Formula	Symmetry	Case	Method	Formation energy E_f [eV]
scandium indium oxide (Sc₃InO)	Pm3̄m, cubic	neutral In vacancy (V_In), 35-atom cell, from the pure elements	r²SCAN	3.7
ScZn2Ge	P4/mmm	neutral H interstitial, 32-atom cell, from the pure elements	PET-OMat-S (machine-learned potential)	0.4